Calculations on a complex of lanthanum incorporated on the aluminum sublattice and an oxygen self-interstitial (La(Al)–O(i)) in sapphire (alumina) (charge +1, spin 1/2, about C1 symmetry, nucleus: O with 1 O at 1.32 Å, 1 Al at 1.78 Å and 1 La at 2.56 Å, part of the defect and with the most spin) with HSE06 yield an atomic p spin population ρp (PAW sphere) of 0.438 electrons.
With detailed balance with unit sticking on r2SCAN+rVV10//rev-vdW-DF2, we obtain for CH3N(CH3)CH2C(CH3)O on η2-CuAl(001) with mixed Al/Cu termination (cell axes ordered b < c < a) (remark: the same calculation in rev-vdW-DF2 missed its lab check on binding energies) a log10 of the desorption rate constant in s⁻¹ at 200 °C of -10.1, a log10 of the desorption rate constant in s⁻¹ at 300 °C of -4.8 and a log10 of the desorption rate constant in s⁻¹ at 400 °C of -1.1.
Calculations on an intermediate of the gas-phase ligand exchange TiBr4 + TiCl4 → TiBr3Cl + TiBrCl3 (singlet, with both the old and the new bonds) with ωB97M-V//ωB97X-D3(BJ) (remark: not checked against measurements) yield an enthalpy relative to the separated reactants at 298 K of 27.8 kJ mol⁻¹.
Calculations on an O vacancy (charge +2; 0.4 Å into the orthorhombic Hf0.5Zr0.5O2 from the interface; nearest its centre are O at 2.2 Å, O at 2.3 Å and O at 2.3 Å) in a stack of orthorhombic Hf0.5Zr0.5O2(100)/amorphous SiO2 stack with PBEsol on HSE06 geometries (remark: atoms' shifts narrowly missed their lab check; one small model of the interface; the alloy is an ordered stand-in) yield a defect-induced initial-state ΔEB(Si 2p) for one atom at a distance of 2.6 Å from the defect center of 0.64 eV, a defect-induced initial-state ΔEB(O 1s) for one atom at a distance of 2.7 Å from the defect center of 0.67 eV, a defect-induced initial-state ΔEB(O 1s) for one atom at a distance of 2.9 Å from the defect center of 0.49 eV, a defect-induced initial-state ΔEB(O 1s) for one atom at a distance of 3.1 Å from the defect center of 0.40 eV, a defect-induced initial-state O 1s binding-energy shift for one atom 3.2 Å from the defect center (lower-valued of 2 site types at that distance) of 0.41 eV and a defect-induced O 1s core-level binding energy shift (initial-state approximation, single atom at 3.2 Å from the defect centre, higher-valued of 2 groups there) of 0.64 eV.